Simulation summary

1. Ag impurity in a Σ7 [-111](321) symmetric tilt boundary of FCC Rh, 1.23 at/nm² of solute: PBEsol (remark: the same calculation in r2SCAN missed its lab check) segregation energy from its most stable site in bulk Rh (negative if bound) (most stable site) -0.30 eV